LAK + Boltzmann transport with a constant mean free path predicts that MoSi2-type Au2Al in I4/mmm (r2SCAN structure) (remark: the same calculation in r2SCAN missed its lab check; the lattice has imaginary phonons at 295 K in one or more functionals) has an ordinary Hall coefficient R_0 at 295 K in a weak field parallel to a (negative for electron-like carriers) of 1.77 ×10⁻¹⁰ m³/C, an ordinary weak-field Hall coefficient at 295 K with the field along the c axis (negative for electron-like carriers) of 1.51 ×10⁻¹⁰ m³/C and an ordinary ⟨R_H⟩ (295 K, B → 0, orientation average) of 1.68 ×10⁻¹⁰ m³/C. LAK + Boltzmann transport with a constant mean free path gives monoclinic BaIr₂Si₂ in P2₁/c (r2SCAN structure, axes b < c < a) (remark: the same calculation in r2SCAN missed its lab check; so anisotropic that a polycrystal's value can lie far from the mean) an ordinary ⟨R_H⟩ (295 K, B → 0, orientation average) of 3.47 ×10⁻¹⁰ m³/C. r2SCAN + SOC + Boltzmann transport with a constant relaxation time gives La2Ni2I in P-6m2 (r2SCAN structure) (remark: the same calculation in r2SCAN missed its lab check on Hall coefficients for a constant mean free path; without dispersion, so weakly bound layers or chains may lie too far apart; the mean Hall coefficient's sign depends on the scattering that is assumed; so anisotropic that a polycrystal's value can lie far from the mean) an ordinary Hall coefficient R_0 at 295 K in a weak field parallel to a (negative for electron-like carriers) of -2.63 ×10⁻¹⁰ m³/C, an ordinary weak-field Hall coefficient at 295 K with the field along the c axis (negative for electron-like carriers) of 6.11 ×10⁻¹⁰ m³/C and an ordinary ⟨R_H⟩ (295 K, B → 0, orientation average) of 0.285 ×10⁻¹⁰ m³/C. LAK + Boltzmann transport with a constant relaxation time predicts that orthorhombic BaPb in Cmcm (r2SCAN structure, axes c < a < b) (remark: the same calculation in r2SCAN missed its lab check on Hall coefficients for a constant mean free path; a component's sign depends on the scattering that is assumed; so anisotropic that a polycrystal's value can lie far from the mean) has an ordinary Hall coefficient R_0 at 295 K in a weak field parallel to a (negative for electron-like carriers) of -30.4 ×10⁻¹⁰ m³/C, an ordinary R_H (B ∥ b, B → 0, 295 K) of 8.60 ×10⁻¹⁰ m³/C, an ordinary weak-field Hall coefficient at 295 K with the field along the c axis (negative for electron-like carriers) of -22.8 ×10⁻¹⁰ m³/C and an ordinary ⟨R_H⟩ (295 K, B → 0, orientation average) of -14.9 ×10⁻¹⁰ m³/C. r2SCAN + SOC + Boltzmann transport with a constant relaxation time gives AuCu3-type LuPd₃ (r2SCAN structure) (remark: the same calculation in r2SCAN missed its lab check on Hall coefficients for a constant mean free path) a weak-field ordinary Hall coefficient at 295 K of 1.32 ×10⁻¹⁰ m³/C. PBEsol + Boltzmann transport with a constant mean free path predicts that orthorhombic RbHg₂ in Imma (r2SCAN structure, axes a < b < c) (remark: the same calculation in r2SCAN missed its lab check) has an ordinary Hall coefficient R_0 at 295 K in a weak field parallel to a (negative for electron-like carriers) of -2.05 ×10⁻¹⁰ m³/C, an ordinary R_H (B ∥ b, B → 0, 295 K) of -4.21 ×10⁻¹⁰ m³/C, an ordinary weak-field Hall coefficient at 295 K with the field along the c axis (negative for electron-like carriers) of -1.21 ×10⁻¹⁰ m³/C and an ordinary ⟨R_H⟩ (295 K, B → 0, orientation average) of -2.49 ×10⁻¹⁰ m³/C. r2SCAN + Boltzmann transport with a constant mean free path gives CsCl-type MgRh (r2SCAN structure) (remark: this method missed its lab check) a weak-field ordinary Hall coefficient at 295 K of 0.940 ×10⁻¹⁰ m³/C. r2SCAN + SOC + Boltzmann transport with a constant relaxation time gives tetragonal Ca₃Hg₂ in P4/mbm (r2SCAN structure) (remark: the same calculation in r2SCAN missed its lab check on Hall coefficients for a constant mean free path) an ordinary Hall coefficient R_0 at 295 K in a weak field parallel to a (negative for electron-like carriers) of 0.199 ×10⁻¹⁰ m³/C, an ordinary weak-field Hall coefficient at 295 K with the field along the c axis (negative for electron-like carriers) of 11.1 ×10⁻¹⁰ m³/C and an ordinary ⟨R_H⟩ (295 K, B → 0, orientation average) of 3.82 ×10⁻¹⁰ m³/C. HSE06 + Boltzmann transport with a constant mean free path predicts that cubic Lu₄NiGa₁₂ in Im3̄m (r2SCAN structure) (remark: the same calculation in r2SCAN missed its lab check; the mean Hall coefficient's sign depends on the scattering that is assumed) has a weak-field ordinary Hall coefficient at 295 K of -0.466 ×10⁻¹⁰ m³/C. r2SCAN + Boltzmann transport with a constant mean free path predicts that orthorhombic Y₂ReC₂ in Pnma (r2SCAN structure, axes b < a < c) (remark: this method missed its lab check; the mean Hall coefficient's sign depends on the scattering that is assumed; the bands' parts of the mean Hall coefficient nearly cancel, so unequal scattering could change even its sign) has an ordinary Hall coefficient R_0 at 295 K in a weak field parallel to a (negative for electron-like carriers) of -3.54 ×10⁻¹⁰ m³/C, an ordinary R_H (B ∥ b, B → 0, 295 K) of 12.9 ×10⁻¹⁰ m³/C, an ordinary weak-field Hall coefficient at 295 K with the field along the c axis (negative for electron-like carriers) of -5.84 ×10⁻¹⁰ m³/C and an ordinary ⟨R_H⟩ (295 K, B → 0, orientation average) of 1.17 ×10⁻¹⁰ m³/C. r2SCAN + Boltzmann transport with a constant relaxation time predicts that tetragonal CaPb in P4/mmm (r2SCAN structure) (remark: this method missed its lab check on Hall coefficients for a constant mean free path; the lattice has imaginary phonons at 295 K in one or more functionals; the mean Hall coefficient's sign depends on the scattering that is assumed; so anisotropic that a polycrystal's value can lie far from the mean) has an ordinary Hall coefficient R_0 at 295 K in a weak field parallel to a (negative for electron-like carriers) of 0.184 ×10⁻¹⁰ m³/C, an ordinary weak-field Hall coefficient at 295 K with the field along the c axis (negative for electron-like carriers) of -0.525 ×10⁻¹⁰ m³/C and an ordinary ⟨R_H⟩ (295 K, B → 0, orientation average) of -0.053 ×10⁻¹⁰ m³/C. PBEsol + Boltzmann transport with a constant relaxation time gives rock-salt YP (r2SCAN structure) (remark: the same calculation in r2SCAN missed its lab check on Hall coefficients for a constant mean free path) a weak-field ordinary Hall coefficient at 295 K of -13.1 ×10⁻¹⁰ m³/C. LAK + Boltzmann transport with a constant mean free path gives cubic Laves phase NaAu₂ (r2SCAN structure) (remark: the same calculation in r2SCAN missed its lab check) a weak-field ordinary Hall coefficient at 295 K of -1.56 ×10⁻¹⁰ m³/C. LAK + Boltzmann transport with a constant mean free path predicts that orthorhombic HfMoGe in Pnma (r2SCAN structure, axes b < a < c) (remark: the same calculation in r2SCAN missed its lab check; a component's sign depends on the scattering that is assumed) has an ordinary Hall coefficient R_0 at 295 K in a weak field parallel to a (negative for electron-like carriers) of 3.45 ×10⁻¹⁰ m³/C, an ordinary R_H (B ∥ b, B → 0, 295 K) of -4.76 ×10⁻¹⁰ m³/C, an ordinary weak-field Hall coefficient at 295 K with the field along the c axis (negative for electron-like carriers) of 2.31 ×10⁻¹⁰ m³/C and an ordinary ⟨R_H⟩ (295 K, B → 0, orientation average) of 0.331 ×10⁻¹⁰ m³/C. PBEsol + Boltzmann transport with a constant mean free path gives YNi2P2 in I4/mmm (r2SCAN structure) (remark: the same calculation in r2SCAN missed its lab check) an ordinary Hall coefficient R_0 at 295 K in a weak field parallel to a (negative for electron-like carriers) of 2.67 ×10⁻¹⁰ m³/C, an ordinary weak-field Hall coefficient at 295 K with the field along the c axis (negative for electron-like carriers) of 3.31 ×10⁻¹⁰ m³/C and an ordinary ⟨R_H⟩ (295 K, B → 0, orientation average) of 2.88 ×10⁻¹⁰ m³/C. PBEsol + Boltzmann transport with a constant mean free path predicts that tetragonal Lu₂Cu₂In in P4/mbm (r2SCAN structure) (remark: the same calculation in r2SCAN missed its lab check; so anisotropic that a polycrystal's value can lie far from the mean) has an ordinary Hall coefficient R_0 at 295 K in a weak field parallel to a (negative for electron-like carriers) of 1.24 ×10⁻¹⁰ m³/C, an ordinary weak-field Hall coefficient at 295 K with the field along the c axis (negative for electron-like carriers) of 1.13 ×10⁻¹⁰ m³/C and an ordinary ⟨R_H⟩ (295 K, B → 0, orientation average) of 1.20 ×10⁻¹⁰ m³/C.